First-principles data

amorphous In-Zn oxide (In:Zn = 1:3), O atom (bonded to 4 Zn at 1.89 to 2.05 Å), defect-free, quenched sample 2
functional: HSE06 on r2SCAN geometries
remark: such values missed their lab check; a learned potential made the glass
¹⁷O NMR quadrupolar coupling parameter C_Q: 3.45 MHz

the reaction C2H2* → 2 CH* on Si-terminated IrSi(011) (axes b < a < c)
functional: rev-vdW-DF2
remark: this method missed its lab check; a much lower path may exist
transition-state energy relative to the adsorbed reactant: 2.22 eV
apparent activation energy relative to the gas-phase reactant: -0.03 eV

Hf(NH3)Cl2 adsorbed on the Hf/N-terminated HfN(100) surface
functional: r2SCAN+rVV10//rev-vdW-DF2
remark: the same calculation in rev-vdW-DF2 missed its lab check; the program warned about an electronic state
energy of formation from Hf(s), HCl(g), NH3(g) and H2(g): -5.87 eV

free-standing brookite TiO2(100) slab with 6 cation layers, indexed on a 9.2 × 5.4 × 5.1 Å cell, with 1 × (O replaced by 2 Cl) on each face per 28 Å² cell
functional: HSE06 on r2SCAN+rVV10 geometries
remark: this method missed its lab check; the k-mesh can miss a band edge
bulk-referenced ionization potential (average of the two surfaces): 9.38 eV

polar orthorhombic (Pca21) ZrO2 with Gd on 12.5% of the cation sites and Nb on 12.5% of the cation sites, stress-free, one quasi-random Zr24Gd4Nb4O64 cell, uniform polarization reversal with oxygen crossing the cation planes, through Pbcm
functional: LDA
remark: not checked against measurements
polarisation switching barrier: 111.5 meV per formula unit
energy difference between the reversed and initial states at fixed dopant positions: 0.8 meV per formula unit
half the switched polarization along c: 66.0 μC/cm2

C at 3.5 atoms per nm² sandwiched between hcp Ru(0001) leads, listed from the bottom up, close-packed rows parallel
functional: LAK + Landauer transport
remark: the same calculation in r2SCAN missed its lab check on sharp joins of pure metals; an idealized interface
RA: 0.414 fΩ m²
mean electron reflectance: 41.4 %
areal Landauer conductance: 1.001 ×10¹⁵ S/m²

(2×1)-reconstructed Si(001) slab with the remaining surface sites capped by Cl atoms, reaction Si3H8(g) → SiH(SiH3)2* + H* (dissociative adsorption) at the two atoms of one dimer (bare Si and bare Si), 2.36 nm² cell
functional: r2SCAN+rVV10
outward dipole change Δμ per cell (TS − initial surface): 0.39 e Å
Hirshfeld partial charge of the reacting H at the TS: -0.06 e
change in the cell's outward dipole (with the products adsorbed, from the surface before the step): 0.12 e Å

alpha-Al2O3 (R-3c), C on Al's site next to a vacancy of Al, charge 0, spin 1, about C1 symmetry, nucleus: O with 3 Al at 1.87 to 1.94 Å, 5.09 Å from the atom with the most spin
functional: HSE06
remark: the ground state is unsure
p contribution to the site's PAW-sphere spin magnetisation: 0.643 electrons